Simulation summary

In<sub>0.1875</sub>Al<sub>0.8125</sub>N/Al<sub>0.9375</sub>Ga<sub>0.0625</sub>N heterostructure (substrate: GaN(0001)) by HSE06 with spin–orbit coupling (remark: this method failed a lab check: barrier for holes) -> hole barrier from the first layer into the second 0.067 eV
Ba<sub>7</sub>In<sub>2</sub>P (space group C2/c) by r2SCAN meta-GGA -> field gradient Vzz (In) -2.94 ×10²¹ V/m², field gradient's asymmetry (In) 0.94, quadrupole coupling size (In) 54.9 MHz, highest NQR line (In) 8.47 MHz, field gradient Vzz (P) 3.30 ×10²¹ V/m², field gradient's asymmetry (P) 0.45
CrRu3 (space group P63/mmc) by r2SCAN with spin–orbit coupling -> orbital moments (spins along c, Ru) 0.035 μB, orbital moments (spins along a, Ru) 0.029 μB
Y<sub>5</sub>Ta<sub>2</sub>C<sub>7</sub> (space group Cmmm) by r2SCAN meta-GGA -> field gradient's asymmetry (Ta) 0.12
Cu<sub>2</sub>MgSnTe<sub>4</sub> (space group I-42m) by GW (G0W0 from r2SCAN) -> calculated least direct gap 0.92 eV, calculated band gap with spin-orbit coupling 0.76 eV, calculated least direct gap with spin-orbit coupling 0.76 eV
AgSb<sub>2</sub>O<sub>6</sub> (space group C2/m) by r2SCAN shifted to the HSE06 gap -> direct absorption at 589 nm 19 per μm
Cr<sub>2</sub>Pd<sub>9</sub>Au (space group P4/mmm) by r2SCAN meta-GGA -> quadrupole coupling size (Au) 30.4 MHz, highest NQR line (Au) 15.2 MHz
Y<sub>3</sub>Ga<sub>3</sub>Ge (space group Imm2) by r2SCAN meta-GGA -> magnetic moment 0.0 μB per atom
Sr<sub>3</sub>In<sub>2</sub>P<sub>4</sub> (space group Pnnm) by HSE06 with spin–orbit coupling -> undoped conductivity over relaxation time (a, 600 K) 6.2e-06 ×10¹⁸ per Ω m s, undoped conductivity over relaxation time (b, 600 K) 4.7e-06 ×10¹⁸ per Ω m s, undoped conductivity over relaxation time (c, 600 K) 1.3e-05 ×10¹⁸ per Ω m s
CaMgGe (space group Pnma), interstitial Ca, in the growth that favours it most by r2SCAN with HSE06 band edges (remark: further charges may be stable) -> formation energy with Fermi level in mid gap 3.28 eV
La<sub>5</sub>IrGe<sub>2</sub> (space group Pnma) by r2SCAN meta-GGA -> field gradient Vzz (Ir) 36.0 ×10²¹ V/m², field gradient's asymmetry (Ir) 0.75, quadrupole coupling size (Ir) 710 MHz, highest NQR line (Ir) 387 MHz
AgIn<sub>2</sub>PSe<sub>2</sub> (space group I-4m2) by r2SCAN+rVV10 -> rms displacement at 298 K (Ag, c) 0.219 Å, rms displacement at 298 K (Ag, perpendicular to c) 0.223 Å, rms displacement at 298 K (In, c) 0.134 Å, rms displacement at 298 K (In, perpendicular to c) 0.122 Å, rms displacement at 298 K (P, c) 0.128 Å, rms displacement at 298 K (P, perpendicular to c) 0.114 Å